## GaPdRhCa2 [Imm2, no. 44]
MACE-MPA-0 (machine-learned potential) results
Hill-averaged shear modulus GH: 30.23 GPa
E_Hill: 78.36 GPa
Poisson's ratio (Hill): 0.296
isotropic aggregate VP: 4.334 km s⁻¹
transverse sound velocity vt of the polycrystalline aggregate: 2.333 km s⁻¹
Debye characteristic temperature from elastic data: 279.0 K

## Cd4Mg3S5Se2 [R3m, no. 160]
DFT (LDA) results
remark: doubtful: it includes the strain energy of another functional's geometry
formation energy from the elements: -0.95 eV atom⁻¹

## ZrHfGe2O8 [Cm, no. 8]
hybrid DFT (HSE06) results
calculated Eg: 5.53 eV

## SnAg4Mg [F-43m, no. 216], at the lattice parameters of MgCu4Sn
DFT (r2SCAN) results
average DOS within approximately ±0.2 eV of the Fermi level: 0.124 states/eV per atom

## Ca4PCl5 [C2/m, no. 12], under uniaxial strain of +2% in the [100] direction, other dimensions fixed
DD-PBE0 results
calculated minimum direct band gap: 3.959 eV

## Na2Ge2O5 [C2/m, no. 12]
DFT (r2SCAN) results
mass density: 3.847 g/cm^3
average nearest-neighbor distance ⟨dNN⟩: 1.877 Å
lattice constant a: 10.72 Å
cell parameter along the b axis: 3.631 Å
unit cell dimension c: 6.063 Å
lattice parameter β (conventional cell): 97.01 °

## GaYCO [R-3m, no. 166], ε_[1-100] = -3%, uniaxial
DFT-PBEsol results
remark: without LO-TO splitting
top zone-centre optical mode: 650 1/cm

## Cu5Sb [C2/m, no. 12]
DFT (r2SCAN) results
formation energy from the elements: 0.11 eV atom⁻¹

## Cs2GeF2Cl4 [I4/mmm, no. 139]
hybrid DFT (HSE06) results
calculated minimum direct band gap: 4.564 eV

## Al3Ni2Rh [P-3m1, no. 164]
r2SCAN+rVV10 results
V/N: 12.3 A^3/atom

## K2LiAlH6 [Fm-3m], at 1.5 GPa
DFT (LDA) results
εs: 8.0

## PbPt2Sc [Fm-3m, no. 225], at the lattice parameters of ScCo2Pb
DFT (r2SCAN) results
average nearest-neighbor distance ⟨dNN⟩: 2.727 Å
average of the 8 shortest interatomic distances from the Pt site: 2.727 Å

## Hf2GeN4 [I-42d]
DD-RSH-CAM results
calculated minimum direct band gap: 3.141 eV

## half-Heusler IrTaGe
mTASK results
conduction-band effective mass: 0.28 m_e

## Ti4Rh [R-3m]
DFT (r2SCAN) results
V/N: 15.9 A^3/atom

## CoFe2Pt6Zr3 [C2/m, no. 12]
DFT (r2SCAN) results
K0: 196 GPa

## AlSc4Mg3 [P4/mmm, no. 123]
MACE-MPA-0 (machine-learned potential) results
Hill-averaged shear modulus GH: 32.29 GPa
E_Hill: 81.39 GPa
C11: 78.36 GPa
C12: 47.09 GPa
C13: 48.50 GPa
C33: 66.31 GPa

## Mo8W [I4/mmm, no. 139], under biaxial strain of +1.2% in the (100) plane
DFT (r2SCAN) results
average DOS within approximately ±0.2 eV of the Fermi level: 0.546 states/eV per atom
E_strained − E_unstrained: 7.738 meV per atom
mean in-plane stress (negative in compression): 6.497 GPa

## Sn4AgCo [P4/mmm, no. 123], at the lattice parameters of CoCuSn4
MACE-MPA-0 (machine-learned potential) results
lowest optical-branch frequency at the BZ center (negative for an imaginary mode): 65.83 1/cm

## Ir6RuHf [P4/mmm, no. 123]
DFT (r2SCAN) results
phonon contribution to the basal-plane electrical resistivity at 300 K: 16.61 μΩ·cm
c-axis electron-phonon resistivity at 300 K: 15.19 μΩ·cm
electron-phonon coupling constant λ: 0.421
electron mean free path at 300 K: 5.335 nm

## Na3SeH [Pm-3m, no. 221]
hybrid DFT (HSE06) results
calculated minimum direct band gap: 3.975 eV

## Cu2PtLiTi8 [C2/m, no. 12]
optB86b-vdW results
remark: doubtful: it includes the strain energy of another functional's geometry
formation energy from the elements: -0.19 eV atom⁻¹

## P2Se [P21/m, no. 11], under biaxial strain of +0.75% in the (001) plane
r2SCAN+D3(BJ) results
E_strained − E_unstrained: 0.995 meV per atom
mean in-plane stress (negative in compression): 0.984 GPa

## In3Al4P4As3 [R3m], at 2 GPa
DFT-PBEsol results
lowest optical-branch frequency at the BZ center (negative for an imaginary mode): 31.42 1/cm

## AuGdF6 [R-3, no. 148]
hybrid DFT (HSE06) results
remark: doubtful
conduction-band effective mass: 0.93 m_e

## AgMnInTe3 [P1]
hybrid DFT (HSE06) results
V/N: 33.7 A^3/atom

## Rb2CsAs [Fm-3m, no. 225]
PET-OMat-S (machine-learned potential) results
lowest optical-branch frequency at the BZ center (negative for an imaginary mode): 44.46 1/cm

## Pd4Ca2SiGeSb2 [Amm2, no. 38]
hybrid DFT (HSE06) results
formation energy from the elements: -0.84 eV atom⁻¹

## GaAl2P3 [P3m1], -2.4% biaxial strain in the (0001) plane
hybrid DFT (HSE06) results
calculated minimum direct band gap: 3.347 eV

## GaZn3AlSe6 [R3m, no. 160], at the lattice parameters of ScZn3GaSe6
rVV10 results
calculated Eg: 0.00 eV

## β-Si3N4 [P63/m, no. 176], under an applied pressure of 3 GPa
HSE06+BSE results
ground-state direct-exciton binding energy: 0.432 eV
refractive index n at 589 nm with electron-hole interaction: 2.048
measured: Si3N4 (β, P63/m) at ambient pressure: refractive index 2.02 (single crystal, at 589 nm, in the basal plane, immersion); Si3N4 (γ, spinel, Fd-3m) at ambient pressure: exciton binding energy 0.65 eV (approximate)

## Au2RuCo [I-4m2, no. 119], at the lattice parameters of RuRhAu2
DFT-PBEsol results
net magnetic moment μ: 0.83 μB/atom